DFT results

| compound | space group | method | result |
|---|---|---|---|
| Cu5CrCl12 | C2/m, #12 | r²SCAN+U+rVV10 | nearest neighbours (Cu–Cl) 2.29 Å; nearest neighbours (Cr–Cl) 2.33 Å |
| Ta6NbRu | I4/mmm, #139 | r²SCAN | nearest neighbours (Ta–Nb) 2.79 Å; nearest neighbours (Ta–Ru) 2.79 Å; nearest neighbours (Ta–Ta) 2.83 Å |
| Nb2CrFe3 | P6_3/mmc, #194 | r²SCAN | nearest neighbours (Fe–Fe) 2.39 Å; nearest neighbours (Cr–Fe) 2.46 Å; nearest neighbours (Nb–Cr) 2.84 Å |
| Hf2Ta3Ir | P6_3/mmc, #194 | r²SCAN | nearest neighbours (Ta–Ir) 2.69 Å; nearest neighbours (Hf–Ta) 3.09 Å |
| YSb2 | Pnma, #62 | r²SCAN+rVV10 | nearest neighbours (Sb–Sb) 3.03 Å; nearest neighbours (Y–Sb) 3.15 Å |
| PrTl | Pm-3m, #221 | r²SCAN | nearest neighbours (Pr–Tl) 3.39 Å |
| TiWB2 | Pmc21 | r²SCAN | nearest neighbours (B–B) 1.85 Å; nearest neighbours (Ti–B) 2.31 Å; nearest neighbours (W–B) 2.32 Å |
| Th2NpN5 | C2/c, #15 | r²SCAN | nearest neighbours (Np–N) 1.95 Å; nearest neighbours (Th–N) 2.30 Å |
| Ag2In4Sn | Cm | r²SCAN | nearest neighbours (Ag–In) 2.78 Å; nearest neighbours (Ag–Ag) 2.84 Å; nearest neighbours (Ag–Sn) 2.85 Å; nearest neighbours (In–Sn) 2.93 Å |
| Bi3Te4 | R-3m, #166 | r²SCAN+rVV10 | nearest neighbours (Bi–Te) 3.07 Å |
| RaCu2S2 | I4/mmm | r²SCAN | nearest neighbours (Cu–S) 2.40 Å; nearest neighbours (Ra–S) 3.35 Å |
| CuAu8Zn2 | C2/m, #12 | r²SCAN | nearest neighbours (Au–Zn) 2.69 Å; nearest neighbours (Cu–Au) 2.71 Å |